Computed values

a-InGaZnO4 model prepared by cooling at 270 K/ps, In atom (neighbours O at 2.09, 2.15, 2.18, 2.36, 2.36 and 2.41 Å; nearest metal Zn at 2.93 Å; 5.06 Å from the defect) at an O vacancy holding one H (charge 0; as H on metal; the missing O was bonded to 1 In, 1 Ga and 2 Zn; nearest metals Ga at 1.8 Å, Zn at 2.1 Å, In at 2.4 Å, Zn at 2.6 Å and Ga at 2.6 Å) / HSE06 on r2SCAN geometries (remark: a learned potential made the glass; this form is never the stable one in HSE06) / integrated s spin density within the atom's PAW sphere: 0.001 electrons / spin-up minus spin-down p occupancy of the atom's PAW sphere: 0.001 electrons / d-orbital spin population in the atom's PAW sphere: 0.000 electrons
5-atom rhodium nucleus on α-cristobalite SiO2(101) bearing 4.9 single (non-geminal) silanols per nm², most stable configuration found, no reaction with the surface / rev-vdW-DF2 (remark: the same calculation in r2SCAN+rVV10 missed its lab check; may include a change of the surface itself; rests on an intact structure that is metastable against reacting with the surface; a cluster changed between flat and heaped in this method) / island binding energy per atom with respect to well-separated adatoms (> 0 if bound): 1.93 eV / E_(N−1) + E_1 − E_N (adsorbed clusters and isolated adatom): 2.68 eV / excess energy per atom relative to the bulk metal: 2.75 eV / energy released per atom on forming the adsorbed cluster from free gas-phase atoms (positive if exothermic): 3.36 eV / energy to split into supported clusters of 3 and 2 atoms: 3.85 eV